Relaxed structures from a DFT study of the recoil ejection of H from the surface of initially bare Mo(110), then modified (added H: 1.2 per nm²)

They can include metastable forms, forms that only their symmetry keeps from distorting, and reference structures, such as a clean host or a free molecule. Many lattices were held, and may come from another functional. Learned potentials proposed many of the starting structures, and made any amorphous part.

A slab (1 H and 60 Mo atoms), relaxed in r2SCAN with the first 24 atoms held:
61
Lattice="10.4275 0 0 -3.7918 8.0437 0 0 0 23.9" pbc="T T F"
Mo 1.422 0.67 2
Mo 6.636 0.67 2
Mo -0.948 2.011 2
Mo 4.266 2.011 2
Mo 1.896 3.352 2
Mo 7.11 3.352 2
Mo -0.474 4.692 2
Mo 4.74 4.692 2
Mo -2.844 6.033 2
Mo 2.37 6.033 2
Mo 0 7.373 2
Mo 5.214 7.373 2
Mo 0 0 4.223
Mo 5.214 0 4.223
Mo 2.844 1.341 4.223
Mo 8.058 1.341 4.223
Mo 0.474 2.681 4.223
Mo 5.688 2.681 4.223
Mo -1.896 4.022 4.223
Mo 3.318 4.022 4.223
Mo 0.948 5.363 4.223
Mo 6.162 5.363 4.223
Mo -1.422 6.703 4.223
Mo 3.792 6.703 4.223
Mo 1.422 0.67 6.447
Mo 6.636 0.668 6.449
Mo -0.948 2.01 6.449
Mo 4.268 2.011 6.447
Mo 1.896 3.353 6.445
Mo 7.109 3.351 6.447
Mo -0.473 4.692 6.447
Mo 4.739 4.693 6.445
Mo -2.844 6.034 6.445
Mo 0 7.374 6.447
Mo 2.369 6.034 6.45
Mo 5.214 7.374 6.45
Mo 5.214 0.003 8.699
Mo 2.843 1.344 8.688
Mo 8.056 1.342 8.699
Mo 0.473 2.68 8.689
Mo 5.686 2.685 8.681
Mo -1.896 4.025 8.688
Mo 3.315 4.017 8.691
Mo 0.946 5.354 8.687
Mo 6.167 5.361 8.69
Mo -1.42 6.704 8.686
Mo 3.793 6.701 8.7
Mo -3.784 8.04 8.687
Mo 1.408 0.66 10.794
Mo 6.626 0.694 10.817
Mo 4.268 2.009 10.812
Mo 9.47 2.023 10.789
Mo 7.114 3.348 10.811
Mo 1.897 3.352 10.807
Mo 4.758 4.648 10.8
Mo -0.456 4.702 10.795
Mo 2.385 6.017 10.824
Mo 7.577 6.039 10.807
Mo 5.221 7.347 10.823
Mo -0.002 7.382 10.793
H 3.508 7.305 11.929
